Formula	Symmetry	System	Theory	Remark	Result
Li6 O8 Sb1 V1	P2	-	PBEsol	-	mixing enthalpy with respect to P2/c Li₃VO₄ and P2/c Li₃SbO₄ 7.684 meV/atom
Bi3 La8 Se1 Te4	R3̄m	neutral point defect Se_Te (site 1 of 2), relative to the pure elements, supercell of 32 atoms	r2SCAN+D3(BJ)	-	defect formation enthalpy ΔHf -0.39 eV
Mg3Se2Te	Cc	(010) surface, 13.0 Å film	r2SCAN	-	ionization potential 6.33 eV
As1 Ba1 Ga1 Rh2	I4mm	(100) slab, thickness t = 4.2 Å	r2SCAN	-	surface energy 1.16 J m⁻²
alpha-Ga₄GeO₈	C2/m	point defect Hg_Ga (6-fold site), 1/8 substitution	HSE06	doubtful: a hybrid seldom loses a moment, so this one has probably kept a false state from its start	calculated max. energy gap near EF 2.191 eV; calculated energy gap between occupied and unoccupied states 0.000 eV; net μ_spin per cell 0.000 μ_B; largest local spin magnetic moment μ_spin 0.000 μ_B
MgPbSnSe3	P3m1	(11-20) surface, 4.1 Å film	HSE06	-	average distance from each atom to its closest neighbor 2.677 Å; z_max − z_min of the slab's atomic positions 2.127 Å; shortest interatomic distance 2.607 Å
Ni6 Si4 Ti1	P6̄m2	-	LDA	-	average DOS within approximately ±0.4 eV of the Fermi level 0.540 states/eV per atom
Br4 H1 K5	I4/mmm	(110) slab, thickness t = 13.0 Å	r2SCAN	-	ionization potential 4.59 eV
Fe11Si5	Pm-3m	-	r2SCAN	-	average DOS within approximately ±0.4 eV of the Fermi level 0.703 states/eV per atom; spin polarization P close to the Fermi level -7.13 %; largest local spin magnetic moment μ_spin 2.769 μ_B
Ga5 Ti2	P4/mbm	-	mBEEF	-	average DOS within approximately ±0.4 eV of the Fermi level 0.518 states/eV per atom
Ni1 Si1 Th1	I4₁md	(100) slab, thickness t = 8.1 Å	HSE06	-	calculated band gap Eg 0.00 eV
Sc1 Se4 Y4	I4/m	(110) slab, thickness t = 18.5 Å	PBEsol	-	average DOS within approximately ±0.2 eV of the Fermi level 0.756 states/eV per atom
As1 Mg1 P1 Si1	Cc	(010) slab, thickness t = 4.1 Å	HSE06	-	average distance from each atom to its closest neighbor 2.285 Å; z_max − z_min of the slab's atomic positions 3.219 Å; shortest interatomic distance 2.161 Å
Ag1 Al1 Mg2 S4	I4̄2m	-	r2SCAN+rVV10	-	average electron effective mass 0.26 m0
hexagonal yttrium indium oxide	P6₃cm	point defect Ru_In, 1/6 substitution	HSE06	doubtful: differences from other cells or methods may come from unequal k-meshes, smearings or other settings	largest local spin magnetic moment μ_spin 2.009 μ_B
La10 O3 Sn4	I4/mmm	-	PBEsol	-	average DOS within approximately ±0.4 eV of the Fermi level 0.867 states/eV per atom